Formula, Symmetry, System, Theory, Result
orthorhombic SnIn₂Ba₅, Fmmm, "In(Sn)×, 32-atom supercell", r2SCAN, density of states within about 0.4 eV of the Fermi level 0.987 states/eV per atom
tetragonal CoCu₂Ca₂O₂S₂, I4/mmm, -, PBEsol, density of states within about 0.4 eV of the Fermi level 0.392 states/eV per atom; spin polarisation near the Fermi level -73.60 %
tetragonal PtRh₆Fe, P4/mmm, -, PBEsol, density of states within about 0.4 eV of the Fermi level 1.286 states/eV per atom; largest spin moment on one atom 2.789 μB
tetragonal Al₆Cu₄NiRu, P4mm, "v(Al)× (site 6 of 6), 48-atom supercell", r2SCAN+SOC, density of states within about 0.4 eV of the Fermi level 0.282 states/eV per atom